Relaxed structures from a DFT study of Li on Be's site next to interstitial H in BeO (P63mc)

They can include metastable forms, forms that only their symmetry keeps from distorting, and reference structures, such as a clean host or a free molecule. Many lattices were held, and may come from another functional. Learned potentials proposed many of the starting structures, and made any amorphous part.

A supercell with the defect (111 Be, 1 H, 1 Li and 112 O atoms), relaxed in r2SCAN:
225
Lattice="-1.3454 -11.6513 4.3706 -9.4176 -6.9908 -4.3706 9.4176 2.3303 -8.7411" pbc="T T T"
O 0 -7.77 -11.451
O 2.689 -3.106 -11.46
O -1.36 -5.428 -11.424
O 1.348 -5.433 -11.45
Be -0.001 -6.213 -10.908
Be 1.345 -3.876 -10.916
O -1.345 -13.206 -9.275
O -0.002 -10.874 -9.276
O -1.342 -8.545 -9.272
O 1.346 -8.544 -9.273
O -2.692 -6.216 -9.267
O 0.001 -6.215 -9.271
O 2.691 -6.213 -9.274
O 1.344 -3.882 -9.27
O 4.035 -3.882 -9.278
O 5.383 -1.553 -9.277
Be -1.345 -14.755 -8.738
Be -0.001 -12.427 -8.74
Be -1.345 -10.1 -8.738
Be 1.341 -10.099 -8.739
Be -2.686 -7.771 -8.735
Be 0.002 -7.77 -8.735
Be 2.69 -7.767 -8.737
Be -4.035 -5.435 -8.735
Be -1.346 -5.438 -8.735
Be 1.347 -5.437 -8.738
Be 4.036 -5.433 -8.74
Be 0.001 -3.102 -8.729
Be 2.693 -3.106 -8.742
Be 5.381 -3.107 -8.742
Be 4.037 -0.777 -8.743
Be 6.725 -0.778 -8.74
O -1.346 -14.758 -7.084
O -2.688 -12.429 -7.088
O -0.002 -12.429 -7.089
O 2.688 -12.429 -7.089
O -4.032 -10.101 -7.09
O -1.346 -10.1 -7.088
O 1.336 -10.099 -7.089
O 4.005 -10.097 -7.089
O -5.337 -7.766 -7.091
O -2.678 -7.77 -7.089
O 0.002 -7.769 -7.089
O 2.686 -7.766 -7.09
O 5.366 -7.741 -7.089
O -4.028 -5.432 -7.089
O -1.342 -5.441 -7.092
O 1.346 -5.441 -7.094
O 4.033 -5.43 -7.091
O 6.728 -5.434 -7.09
O 0.002 -3.103 -7.077
O 2.695 -3.107 -7.098
O 5.383 -3.106 -7.092
O 8.072 -3.106 -7.091
O 4.042 -0.775 -7.096
O 6.73 -0.775 -7.087
Be -4.035 -13.2 -6.552
Be -1.345 -13.203 -6.551
Be 1.345 -13.203 -6.555
Be -5.385 -10.871 -6.56
Be -2.691 -10.877 -6.554
Be -0.004 -10.877 -6.553
Be 2.68 -10.875 -6.556
Be -4.021 -8.546 -6.555
Be -1.341 -8.547 -6.554
Be 1.345 -8.546 -6.555
Be 4.032 -8.542 -6.558
Be -5.374 -6.21 -6.56
Be -2.689 -6.217 -6.556
Be 0.002 -6.216 -6.554
Be 2.692 -6.215 -6.556
Be 5.378 -6.204 -6.555
Be -1.352 -3.889 -6.564
Be 1.354 -3.89 -6.564
Be 4.038 -3.882 -6.556
Be 6.728 -3.884 -6.556
Be 2.701 -1.556 -6.566
Be 5.384 -1.555 -6.556
Be -2.693 -15.52 -6.534
Be 8.068 -1.557 -6.547
Be 6.715 0.772 -6.536
O -5.379 -15.534 -4.904
O -2.689 -15.53 -4.892
O -6.722 -13.203 -4.904
O -4.035 -13.201 -4.901
O -1.345 -13.204 -4.899
O 1.344 -13.203 -4.904
O -5.385 -10.871 -4.908
O -2.692 -10.877 -4.902
O -0.002 -10.877 -4.902
O 2.687 -10.876 -4.905
O 5.379 -10.87 -4.892
O -6.729 -8.54 -4.903
O -4.035 -8.549 -4.904
O -1.345 -8.547 -4.905
O 1.347 -8.547 -4.906
O 4.038 -8.546 -4.904
O 6.721 -8.543 -4.892
O -5.383 -6.214 -4.906
O -2.697 -6.224 -4.908
O 0 -6.219 -4.905
O 2.698 -6.222 -4.908
O 5.383 -6.21 -4.903
O -1.364 -3.906 -4.926
O 1.365 -3.906 -4.927
O 4.042 -3.885 -4.906
O 6.73 -3.884 -4.905
O 2.72 -1.558 -4.928
O 5.393 -1.555 -4.908
Be -6.723 -14.753 -4.369
Be -4.038 -14.755 -4.367
Be -5.382 -12.423 -4.371
Be -2.688 -12.429 -4.363
Be -0.001 -12.429 -4.364
Be -6.729 -10.097 -4.374
Be -4.039 -10.099 -4.372
Be -1.347 -10.099 -4.372
Be 1.344 -10.099 -4.371
Be 4.024 -10.098 -4.369
Be -5.375 -7.768 -4.373
Be -2.692 -7.774 -4.369
Be 0.001 -7.773 -4.37
Be 2.693 -7.772 -4.37
Be 5.375 -7.756 -4.367
Be -1.355 -5.456 -4.369
Be 1.356 -5.455 -4.368
Be -4.038 -5.44 -4.371
Be 4.038 -5.436 -4.369
Be 6.729 -5.436 -4.369
Be 0 -3.211 -4.393
Be -2.694 -3.111 -4.371
Be 2.697 -3.109 -4.374
Be 5.385 -3.109 -4.37
Be 4.057 -0.777 -4.368
Be 6.642 -10.048 -4.29
Be -8.015 -7.728 -4.34
Li 0.044 -1.578 -2.982
O -0.001 -3.299 -2.779
O 1.511 -0.679 -2.779
O -8.048 -17.05 -2.721
O -4.038 -14.756 -2.723
O -6.721 -14.747 -2.719
O -8.073 -12.426 -2.72
O -5.383 -12.423 -2.722
O -2.686 -12.43 -2.708
O 0 -12.429 -2.71
O -6.729 -10.096 -2.719
O -4.041 -10.099 -2.723
O -1.347 -10.097 -2.726
O 1.35 -10.098 -2.725
O 4.036 -10.099 -2.716
O -5.383 -7.768 -2.721
O -2.697 -7.779 -2.72
O 0.001 -7.778 -2.722
O 2.699 -7.776 -2.721
O 5.382 -7.764 -2.714
O -1.366 -5.478 -2.721
O 1.366 -5.476 -2.721
O -4.04 -5.44 -2.721
O 4.041 -5.438 -2.719
O -2.69 -3.108 -2.722
O 2.69 -3.106 -2.727
Be -8.065 -15.52 -2.185
Be -5.381 -15.532 -2.184
Be -9.418 -13.204 -2.185
Be -6.726 -13.2 -2.185
Be -4.041 -13.205 -2.189
Be -1.342 -13.204 -2.157
Be -8.067 -10.877 -2.178
Be -5.382 -10.874 -2.184
Be -2.692 -10.869 -2.19
Be 0.002 -10.865 -2.195
Be 2.69 -10.875 -2.184
Be -6.722 -8.546 -2.178
Be -4.039 -8.547 -2.186
Be -1.347 -8.546 -2.186
Be 1.349 -8.544 -2.187
Be 4.037 -8.546 -2.182
Be -5.382 -6.213 -2.186
Be -2.699 -6.228 -2.185
Be 0 -6.223 -2.191
Be 2.7 -6.225 -2.186
Be -4.033 -3.884 -2.189
Be -1.34 -3.913 -2.202
Be 1.339 -3.909 -2.201
Be 2.709 -1.535 -2.201
H -0.203 -1.434 -1.331
O 0.01 -10.846 -0.557
O -9.416 -17.862 -0.532
O -8.073 -15.529 -0.532
O -5.386 -15.537 -0.534
O -6.734 -13.203 -0.535
O -4.054 -13.208 -0.547
O -1.339 -13.207 -0.481
O -5.383 -10.873 -0.533
O -2.697 -10.857 -0.547
O 2.695 -10.872 -0.534
O -4.04 -8.538 -0.536
O -1.346 -8.539 -0.535
O 1.351 -8.533 -0.538
O -2.695 -6.216 -0.533
O 0 -6.213 -0.536
O -1.346 -3.886 -0.533
O 1.341 -3.884 -0.533
O -0.025 -1.538 -0.388
Be -8.068 -17.08 -0.001
Be -6.728 -14.757 0.002
Be -5.395 -12.428 0.004
Be -2.757 -12.389 -0.009
Be 0.091 -12.375 -0.022
Be -4.043 -10.085 0.004
Be -1.344 -10.092 -0.001
Be 1.356 -10.079 0.002
Be -2.692 -7.767 0.001
Be 0.001 -7.765 -0.001
Be -1.35 -5.445 -0.002
Be 1.349 -5.443 -0.003
Be -0.004 -3.175 0.029
O -2.809 -12.359 1.626
O -1.344 -10.097 1.649
O 0.001 -7.762 1.65
Be -4.049 -13.192 2.178
Be -2.708 -10.869 2.178
Be 0.028 -10.864 2.169
Be -1.344 -8.546 2.183
